Computed values

crystal	space group	functional	S 3p orbital occupancy per atom	DOS-weighted average of E − E_VBM over occupied S 3p states [eV]
SrAcGaS4	P2_1/m	r²SCAN+rVV10	4.8	-2.09